{"compound": "P(CH3)2 adsorbed on Al-terminated θ-CuAl2(001)", "method": "rev-vdW-DF2", "net Bader charge on the adsorbate [e]": -0.79, "work function change on adsorption (one adsorbate per 1.46 nm²) [eV]": -0.41, "highest harmonic wavenumber of the adsorbate [cm-1]": 3020}
{"compound": "SiMe3(OEt) adsorbed on hydroxylated α-Al2O3(0001), with 15.3 bridging OH per nm²", "system": "intact molecule, surface coverage 0.73 nm^-2", "method": "r2SCAN+rVV10", "net Bader charge on the adsorbate [e]": 0.01, "vacuum level shift on adsorption [eV]": -0.21}
{"compound": "AlMe3 adsorbed on bare TiC(100)", "system": "intact molecule, surface coverage 0.82 nm^-2", "method": "r2SCAN+rVV10", "net Bader charge on the adsorbate [e]": 0.06, "work function change on adsorption [eV]": 0.08}
{"compound": "AlMe2Cl adsorbed on hydroxylated monoclinic HfO2(-111), with 2.3 terminal OH and 2.3 bridging OH per nm²", "system": "intact molecule, surface coverage 0.76 nm^-2", "method": "r2SCAN+rVV10", "net Bader charge on the adsorbate [e]": 0.09, "vacuum level shift on adsorption [eV]": 0.45}
{"compound": "CF3 on Si(100)-(2×1) with each dimer atom capped by a single Cl", "system": "intact molecule, surface coverage 0.85 nm^-2", "method": "r2SCAN+rVV10", "remark": "a bond of the surface opens", "net Bader charge on the adsorbate [e]": -0.74, "vacuum level shift on adsorption [eV]": 0.24, "magnitude of the adsorbate's Hirshfeld spin moment [μB]": 0.01}
{"compound": "RuCp2 adsorbed on bare NiSi(010), in the setting Pnma, whose b is the shortest axis", "system": "intact molecule, surface coverage 0.89 nm^-2", "method": "r2SCAN+rVV10", "remark": "the thin slab distorts; the surface is metastable, as it has a lower form; at best metastable, as a reacted form is lower in r2SCAN+rVV10", "net Bader charge on the adsorbate [e]": 0.05, "work function change on adsorption [eV]": -0.96}
{"compound": "adsorbed CH3N(C)CH2CO on Ni(111)", "method": "rev-vdW-DF2", "net Bader charge on the adsorbate [e]": -0.62, "work function change on adsorption (one adsorbate per 0.85 nm²) [eV]": -1.21, "highest harmonic wavenumber of the adsorbate [cm-1]": 3040}
{"compound": "SiMe3(NMe2) adsorbed on amorphous InGaZnO4 with 6.9 OH per nm²", "system": "intact molecule, surface coverage 0.86 nm^-2", "method": "r2SCAN+rVV10", "remark": "one small patch, and a learned potential made the glass; the surface is metastable, as it has a lower form", "net Bader charge on the adsorbate [e]": 0.09, "vacuum level shift on adsorption [eV]": -0.30}
{"compound": "Ru(EtCp)2 adsorbed on bare Ir(111)", "system": "intact molecule, surface coverage 0.98 nm^-2", "method": "r2SCAN+rVV10", "remark": "partly dissociated, with a bond stretched by over 18%; at best metastable, as a reacted form is lower in r2SCAN+rVV10", "net Bader charge on the adsorbate [e]": 0.31, "work function change on adsorption [eV]": -2.25}
{"compound": "InCl3 on H-precovered Ru(0001) at one monolayer, H in fcc hollows", "system": "intact molecule, surface coverage 0.99 nm^-2", "method": "r2SCAN+rVV10", "net Bader charge on the adsorbate [e]": -0.22, "work function change on adsorption [eV]": 1.32}
{"compound": "H2O adsorbed on β-Si3N4(0001) with 6.0 Cl and 6.0 NH per nm²", "system": "coverage 0.67 per nm², intact", "method": "r2SCAN+rVV10", "remark": "at best metastable, as a reacted form is lower in r2SCAN+rVV10", "net Bader charge on the adsorbate [e]": -0.01, "vacuum level shift on adsorption [eV]": 0.11}
{"compound": "adsorbed CH3C(CH2)NC(CH3)N on Cu(111)", "method": "rev-vdW-DF2", "net Bader charge on the adsorbate [e]": -0.84, "work function change on adsorption (one adsorbate per 0.9 nm²) [eV]": -0.83, "highest harmonic wavenumber of the adsorbate [cm-1]": 3141}